Q: What does GGA-PBEsol give for the band of the bend of OH bonded to Hf (mixed with the torsion of OH bonded to Si; one mode per cell) at the reacting site before the step O-HfCl2(OH)* + H2O → O-HfCl(OH)2* + HCl (earlier: HfCl4 binds at O-H and loses Cl as HCl, then H2O replaces the grafted group's Cl with OH, releasing HCl) on Q³ α-cristobalite SiO₂(101) surface (4.9 SiOH nm⁻²) (computational cell 1.6 nm² in area) (remark: such values missed their lab check in r2SCAN+rVV10)?
A: The harmonic wavenumber is 633 cm-1.